First-principles data

BST50 (space group P4mm, no. 99), In(Ti) (site 1 of 2), 1 of 8 replaced
functional: RPBE
remark: doubtful: it includes the strain energy of another functional's geometry
substitution energy: 6.77 eV

calcium chloride, (111)-oriented slab, t ≈ 8 Å, outermost Cl atoms replaced with Br
functional: DFT-PBEsol
calculated band gap: 4.88 eV

WMoN2 (space group P3m1), (11-20) surface, 4.4 Å film
functional: DFT-PBEsol
surface energy: 1.62 J/m²

Li3As (space group Fm-3m), (110) surface, 15.2 Å film
functional: vdW-DF
remark: doubtful: it includes the strain energy of another functional's geometry
surface energy: 0.77 J/m²

Sn2Si5Ge7 (space group Imm2), neutral H interstitial, 28-atom cell, from the pure elements
functional: PET-MAD-S 1.6 (machine-learned potential)
defect formation energy: 1.53 eV

rutile-type ZrO2 (space group P42/mnm), (001) surface, 6.5 Å film
functional: DFT-PBE
ionization potential: 6.46 eV

Pt3SSe5 (space group R3, no. 146)
functional: DFT (LDA)
remark: doubtful
density of states within about 0.2 eV of the Fermi level: 0.226 states/eV per atom

AlBr3 (space group C2/m)
functional: PBE+D3(BJ)
lattice constant a: 6.338 Å
lattice constant b: 10.97 Å
lattice constant c: 6.572 Å
density: 4.079 g/cm³
mean distance to the nearest neighbour: 2.509 Å
β of the conventional cell: 108.2 °
observed: AlBr3 (P21/c): density = 3.205 g/cm³ (291 K)

Y2Sc2InN5 (space group C2/m), neutral Sc-on-Y antisite, 30-atom cell, from the pure elements
functional: PET-OMat-S (machine-learned potential)
defect formation energy: -0.25 eV

Sb4SeTe5, Sn substituting for Sb (next to 2 Se and 4 Te) in a sheet, 1 in 8
functional: DFT-PBE
work function: 4.92 eV

Cu3Al (space group Pmmm), neutral Cu vacancy (next to 4 Al and 8 Cu), 32-atom cell, Al-rich
functional: MACE-MPA-0 (machine-learned potential)
defect formation energy: 0.73 eV

zirconium trialuminide, (100)-oriented slab, ≈8-Å-thick layer
functional: DFT (LDA)
density of states within about 0.2 eV of the Fermi level: 0.697 states/eV per atom

(010)-oriented TiNbGe2 surface (space group Cmmm, no. 65), slab thickness = 4.7 Å
functional: DFT (r2SCAN)
calculated band gap: 0.00 eV

(11-20)-oriented ZnPbNP surface (space group P3m1, no. 156), slab thickness = 7.5 Å
functional: rVV10
density of states within about 0.2 eV of the Fermi level: 0.172 states/eV per atom

(010)-oriented TaVO5 surface (space group P2_1/m, no. 11), slab thickness = 5.6 Å
functional: DFT-PBE
remark: doubtful: the cells may differ in a second way, such as a distortion that only some of them made, so their differences needn't come from the stated change
electron affinity: 4.85 eV

MgCdSn2O6 (space group R3, no. 146)
functional: DFT (r2SCAN)
hole mass (harmonic mean over directions): 2.211 m_e
energy of mixing from CdSnO3 and MgSnO3 in the R-3 structure: 8.748 meV/atom